{"formula": "uncovered (100) face of copper", "case": "surface Cu atom (bonded to 8 Cu, and to N of the adsorbate; 0.1 Å above the adsorbate-free surface's top heavy atom; one of 4 alike) beside adsorbed atomic N, surface coverage 0.99 nm⁻²", "xc": "r2SCAN on r2SCAN+rVV10 geometries", "Cu Bader charge (ground state) [e]": 0.23, "Bader charge of Cu with the core hole (hole charge included) [e]": 0.67}